First-principles data

When a free-standing (101)-oriented anatase TiO<sub>2</sub> film (I41/amd, 6 cation layers thick) (2×1 lateral cell (39 Å²), no adsorbates, 1 substitutional Al at Ti sites and 1 H_i, dopants in the subsurface cation layer) is calculated with LDA on r²SCAN+rVV10 geometries (remark: not checked against measurements), the solution energy (taking up corundum and H2O and giving off rutile TiO2) is -0.075 eV per Al and the change in vacuum-level offset upon doping (face nearer the dopants minus far face) is -0.10 eV.